DFT results

crystal, space group, functional, remark, E_f [eV per atom]
ordered SrScIn0.25Ga0.75, I4mm, PET-MAD-S 1.6 (machine-learned potential), -, -0.50
Y3GaN, Pm-3m, hybrid DFT (HSE06), doubtful: it includes the strain energy of another functional's geometry, -1.10